Task: estimate the TM result for YScIr6B (space group F-43m).
Answer: volume 14.7 Å3/atom

Q: What does WC give for the (010) face of Ba2CaWO6 (barium calcium tungstate) (space group C2/m) (slab thickness = 5.9 Å)?
A: The IP is 4.58 eV.

Q: What does r2SCAN+D3(BJ)-ATM give for the (11-20) face of tin zirconium bromide SnZrBr6 (space group R-3) (slab thickness = 17.1 Å)?
A: The IP is 6.81 eV.

Task: estimate the r2SCAN result for Eu substituting for La in NaLaS2O8 (space group P-1) (1 in 4).
Answer: total spin moment m_s of the cell 6 Bohr magnetons and maximum spin magnetic moment on a single atom 6.122 Bohr magnetons

Task: estimate the rev-vdW-DF2 result for the neutral platinum vacancy (V_{Pt}) in Ti2RhPtCu2Al2 (space group P-4m2) (pure-element reservoirs, 32-atom supercell) (remark: doubtful: it includes the strain energy of another functional's geometry).
Answer: E_form 3.16 eV

Q: What does HSE06 give for a zinc atom occupying a mercury lattice site (Zn_{Hg}) in AgCuHgSiSe4 (space group I-4) (1 out of 4)?
A: The substitution energy is -0.82 eV.

Task: estimate the r2SCAN result for the hafnium zirconium titanium sulfide HfZr2TiS8 (space group C222).
Answer: E_f -1.61 eV atom⁻¹

Q: What does HISS give for the neutral molybdenum vacancy (Vac_{Mo}) (site 1 of 2) in vanadium molybdenum tantalum sulfide VMo2TaS8 (space group Pmm2) (cell size N_atoms = 24)?
A: The total spin moment m_s of the cell is 0.001 Bohr magnetons and the maximum spin magnetic moment on a single atom is 1.089 Bohr magnetons.

Q: What does rVV10 give for ScSb3Se4Te2 (space group Pm)?
A: The hole effective mass (harmonic mean over directions) is 0.173 m_e.

Q: What does r2SCAN give for a (100)-oriented intermetallic Co3Ni surface (space group Pmmn) (slab thickness = 11.9 Å)?
A: The calculated band gap is 0.00 eV.

Q: What does HSE12s give for GeSi4C4Sn (space group Cm)?
A: The DOS within ~0.4 eV of E_F is 0.081 states/eV per atom.

Task: estimate the r2SCAN result for the strontium calcium oxide SrCa3O4 (space group Pm-3m).
Answer: a-axis lattice constant 4.901 Å

Q: What does PBEsol give for La8GeSe4S3 (space group R-3m)?
A: The DOS within ~0.4 eV of E_F is 0.501 states/eV per atom.

Q: What does HSE06 give for intermetallic W4Mo3 (space group C2/m)?
A: The DOS within ~0.2 eV of E_F is 0.365 states/eV per atom.

Q: What does LDA give for a tin atom occupying an aluminum lattice site (Sn_{Al}) (site 1 of 5) in Ga2Al5P4Sb3 (space group R3m) (Sn doping level: 5%)?
A: The calculated gap between the highest occupied and lowest unoccupied levels is 0.000 eV.

Task: estimate the SOGGA result for intermetallic Mg2Rh2Al (space group P4/mbm).
Answer: DOS within ~0.4 eV of E_F 0.270 states/eV per atom

Task: estimate the PBEsol result for neutral aluminum on the hafnium site (Al_{Hf}) in intermetallic Hf2Ga2Al (space group Fdd2) (cell size N_atoms = 30).
Answer: DOS within ~0.4 eV of E_F 0.461 states/eV per atom

Task: estimate the mBEEF result for HfTiCr6C4N4 (space group P-1) (remark: doubtful: it includes the strain energy of another functional's geometry).
Answer: E_f -0.24 eV atom⁻¹

Task: estimate the r2SCAN-L result for neutral tin on the indium site (Sn_{In}) in intermetallic Sr3PtIn3Sn2 (space group P31m) (pure-element reservoirs, 27-atom supercell) (remark: doubtful: it includes the strain energy of another functional's geometry).
Answer: E_form 0.08 eV

Task: estimate the MVS result for a slab model of the (100) surface of intermetallic Sc2Pt5Zn (approximately 8 Å thick, indexed in the ordered unit cell, with Ir on the outermost Pt sites).
Answer: DOS within ~0.2 eV of E_F 0.445 states/eV per atom

Q: What does r2SCAN give for Rb2AgRhCl6 (space group Fm-3m)?
A: The conduction-band effective mass is 0.46 m_e.

Q: What does PBEsol give for a (10-10)-oriented Ti2InN MAX phase surface (slab thickness = 7.9 Å)?
A: The specific surface energy is 2.40 J/m^2.

Task: estimate the optB88-vdW result for Au2ZnAl2 (space group Pmmn) (remark: doubtful: it includes the strain energy of another functional's geometry).
Answer: E_f -0.38 eV atom⁻¹

Q: What does r2SCAN+D3(BJ)-ATM give for a sulfur atom occupying a selenium lattice site (S_{Se}) (site 2 of 10) in a sheet of hafnium zirconium titanium selenide Hf3ZrTiSe10 (1 out of 20)?
A: The calculated largest gap near E_F is 0.530 eV and the calculated gap between the highest occupied and lowest unoccupied levels is 0.530 eV.